Within GW (G₀W₀@PBE), cubic TiGe [F-43m, #216] (remark: doubtful: the step to a band edge, which was taken from another method's bands, may not hold here) is found to have a calculated smallest direct gap of 0.370 eV.